Computed values

HfZr2AlC4 (Pmmm, orthorhombic) was studied in HSE06, where its calculated band gap equals 0.0 eV.
Within r²SCAN+rVV10, AuCu2Zn (Pmmm, orthorhombic) is found to have a calculated band gap of 0.0 eV.
Within HISS, PdAl (R-3m, rhombohedral) is found to have a calculated band gap of 0.0 eV.
Within HSE06+D3(BJ), ScSbS2F2 (Pmn21, orthorhombic) is found to have a calculated band gap of 3.3 eV.
Within HSE06, Rb2Ca2SbBi (P4mm, tetragonal) (+1.5% [100] uniaxial strain) is found to have a calculated band gap of 1.7 eV.
Pb3GeO6 (R-3, rhombohedral) was studied in HSE06, where its calculated band gap equals 1.1 eV.
In2Al3As4Sb (Cm) (on the lattice of In2Al3P4Sb) was studied in GW (G0W0 from HSE06), where its calculated band gap equals 1.8 eV.
CdHfO3 (R-3, rhombohedral) (biaxially strained by +1.6% in the (10-10) plane) was studied in PBEsol, where its calculated band gap equals 2.8 eV.